Calculated properties

## hydroxylated bixbyite In2O3(111), with 3.4 bridging OH per nm², reaction O-H* + MgCp2 → O-Mg(C5H5)* + CpH (first ligand exchange), 1.78 nm² cell
r2SCAN+rVV10 results
zero-point vibrational contribution to the activation energy out of the adsorbed precursor state: -0.13 eV
ZPE correction to the apparent activation barrier, measured from the separated reactants: -0.13 eV
ΔZPE_ads before reaction: 0.00 eV
ZPE(separated products) − ZPE(separated reactants): -0.02 eV